Calculations on the reaction O-H* + Si(OH)(OtBu)3 → O-Si(OtBu)3* + H2O (Si(OH)(OtBu)3 = tris(tert-butoxy)(hydroxy)silane) on methylated a-SiO2 representing SiOCH, with surface densities of 2.8 nm⁻² for Si-CH3 and 1.4 nm⁻² for OH (simulation cell cross-section 1.45 nm²) with r2SCAN+rVV10 (remark: not checked against measurements; one patch of a glass that a learned potential made; the slab may have a lower form) yield a ΔE_rxn (separated reactants → adsorbed products) of -1.04 eV, a reaction energy including product desorption, relative to the separated reactants of -0.66 eV and an E_des of the gaseous product of 0.38 eV.